Computed values

1. Ga2BAs3 in #44, -3% biaxial strain parallel to (010), zero out-of-plane strain: PBE wavenumber of the lowest-lying optical phonon at the Brillouin zone centre (negative if imaginary) 68.98 1/cm
2. AlB7N4P4 in #25: GFN1-xTB (tight binding) wavenumber of the lowest-lying optical phonon at the Brillouin zone centre (negative if imaginary) -261.6 1/cm